DFT results

zircon-type LuVO4, temperature: 300 by Boltzmann equation in the hybrid HSE06 → direction-averaged lattice thermal conductivity κ_lat at room temperature from the HSE06 phonon BTE 6.39 W m⁻¹ K⁻¹, HSE06 Boltzmann-transport lattice thermal conductivity κ_l along the poorest-conducting direction at room temperature 5.97 W m⁻¹ K⁻¹, lattice thermal conductivity anisotropy ratio κ_max/κ_min at room temperature (BTE, HSE06) 1.21, mode-averaged relative phonon linewidth ⟨Γ/ω⟩ (HSE06 + BTE, 300 K) 2.26 %, fractional contribution of the wave-like channel to κ_ph at room temperature (BTE, HSE06 force constants) 4.83 % [lab value: thermal conductivity = 7.5 W/(m K) (single crystal, along a, undoped, approximate literature average)]